Computed values

Compound  Symmetry  System  Functional  Estimated depth of Ce³⁺'s 5d level below the conduction band [eV]
Sc3Lu3Gd10O24  R-3, rhombohedral  site: Gd1  PBEsol, at the ground state's structure  0.95
HfLuCaO3N  Pnma, orthorhombic  -  PBEsol, at the ground state's structure  0.52
GaLuBaO2S2  Pnma, orthorhombic  -  r2SCAN+U, at the ground state's structure  0.67
lithium strontium orthosilicate (Li2SrSiO4)  Ama2, orthorhombic  -  r2SCAN+U, at the ground state's structure  1.15
Hf2Al2Sr3SiO12  I41/acd, tetragonal  site: Sr2  PBEsol, at the ground state's structure  0.61
KGdSiO4  Pnma  -  PBEsol, at the ground state's structure  0.14
Rb2Y3BO4N2  P63/mmc  -  PBEsol, at the ground state's structure  0.56
La12Sc8Al11BO48  I-4  site: La1  PBEsol, at the ground state's structure  0.34